Computed values

The ligand transfer O* + SOCl2 → O-SOCl* + Cl*, which hands Cl to a top Cu atom (originally bonded to 1 O) on clean Cu2O(111) (1.24 nm² surface cell) was studied in r²SCAN+rVV10 (remark: the saddle covers only a later part of the step; the saddle may be that of another motion), where its interatomic Cl-Cu distance in the activated complex (bond made by the reaction) equals 2.09 angstrom, its interatomic S-O distance in the activated complex (bond made by the reaction) equals 2.04 angstrom, its S-Cl separation at the saddle point (bond broken in the reaction) equals 3.96 angstrom and its minimum possible magnitude of the TS imaginary frequency equals 282 cm⁻¹.